{"compound": "W4Mo2C3", "space_group": "Cm", "method": "OFR2", "remark": "doubtful: it includes the strain energy of another functional's geometry", "formation energy [eV/atom]": -0.08}
{"compound": "indium aluminum carbide (InAl2C)", "space_group": "P6_3/mmc, #194", "method": "PET-OMAD-S (machine-learned potential)", "formation energy [eV/atom]": 0.05}
{"compound": "platinum palladium telluride (PtPd2Te6)", "space_group": "R-3, #148", "method": "HSE06", "remark": "doubtful: it includes the strain energy of another functional's geometry", "formation energy [eV/atom]": -0.43}
{"compound": "tantalum niobium silicide (Ta2NbSi2)", "space_group": "P4/mbm, #127", "method": "r2SCAN", "formation energy [eV/atom]": -0.61}
{"compound": "Ti-V compound TiV3", "space_group": "Cmcm, #63", "method": "HSE06", "remark": "doubtful: it includes the strain energy of another functional's geometry", "formation energy [eV/atom]": 0.07}
{"compound": "palladium telluride (Pd3Te4)", "space_group": "Fd-3m, #227", "method": "HSE06", "formation energy [eV/atom]": -0.42}
{"compound": "tantalum niobium germanide (TaNb2Ge2)", "space_group": "P4/mbm, #127", "method": "r2SCAN", "formation energy [eV/atom]": -0.46}
{"compound": "zirconium tungsten oxide (ZrW2O8)", "space_group": "C2/c, #15", "method": "PBEsol", "formation energy [eV/atom]": -2.54}